First-principles data

* Sc3ZrO in Cm, neutral O vacancy (next to 5 Sc and 1 Zr), 30-atom cell, from the pure elements: r2SCAN defect formation energy 6.24 eV
* CaTiIr2Ge in I-4m2, neutral Ir vacancy, 25-atom cell, from the pure elements: r2SCAN defect formation energy 2.44 eV
* tetragonal CaB₂H₈ in No. 84, neutral H monovacancy (site 3 of 3), 44-atom cell, chemical potentials of the pure elements: WC (remark: doubtful: it includes the strain energy of another functional's geometry) defect formation energy 2.02 eV
* rhombohedral GaRu₄Zr₃ in No. 166, neutral Ga-on-Ru antisite (14-fold site), 32-atom cell, chemical potentials of the pure elements: r2SCAN defect formation energy 0.47 eV
* tetragonal Al₄InP₂As₃ in No. 119, neutral Al-on-As antisite (next to 2 Al and 2 In), 30-atom cell, chemical potentials of the pure elements: HSE06 (remark: doubtful: it includes the strain energy of another functional's geometry) defect formation energy 3.54 eV
* tetragonal VTa₂C₂Si in No. 107, neutral Si-on-Ta antisite (5-fold site), 30-atom cell, chemical potentials of the pure elements: r2SCAN-L (remark: doubtful: it includes the strain energy of another functional's geometry) defect formation energy 3.63 eV
* GaAlNAs in Cm, neutral Al-on-As antisite (next to 1 Al and 3 Ga), 36-atom cell, from the pure elements: vdW-DF2 (remark: doubtful: it includes the strain energy of another functional's geometry) defect formation energy 1.03 eV
* BeO in Pm-3n, neutral O vacancy, 48-atom cell, O-rich: PBEsol defect formation energy 6.99 eV
* trigonal Al₈Zr₃Y in No. 156, neutral Zr-on-Al antisite (site 1 of 4), 36-atom cell, chemical potentials of the pure elements: r2SCAN defect formation energy 1.15 eV
* tetragonal Al₃CuCo₃Ru in No. 99, neutral Al monovacancy (next to 9 Al, 1 Co and 4 Ru), 32-atom cell, chemical potentials of the pure elements: MACE-MPA-0 (machine-learned potential) defect formation energy 2.39 eV
* Co8Pd in I4/mmm, neutral Co vacancy (next to 11 Co and 1 Pd), 27-atom cell, Pd-rich: PBEsol defect formation energy 1.99 eV
* hexagonal AuAgBa₂As₂ in No. 187, neutral Au monovacancy, 24-atom cell, chemical potentials of the pure elements: HSE06 (remark: doubtful: it includes the strain energy of another functional's geometry) defect formation energy 1.05 eV
* tetragonal SnGaMg₁₄ in No. 123, neutral interstitial O atom, 32-atom cell, chemical potentials of the pure elements: PBEsol defect formation energy -4.03 eV
* SnZrGe2O7 in C2, neutral O vacancy (site 3 of 4), 33-atom cell, from the pure elements: AM05 (remark: doubtful: it includes the strain energy of another functional's geometry) defect formation energy 3.44 eV
* cubic AlLa₃O in No. 221, neutral La monovacancy, 40-atom cell, chemical potentials of the pure elements: HSE06 (remark: doubtful: it includes the strain energy of another functional's geometry) defect formation energy 1.64 eV
* monoclinic Sn₂Se₃ in No. 9, neutral Se monovacancy (site 2 of 3), 30-atom cell, Se-rich growth conditions: HSE06 (remark: doubtful: it includes the strain energy of another functional's geometry) defect formation energy 0.91 eV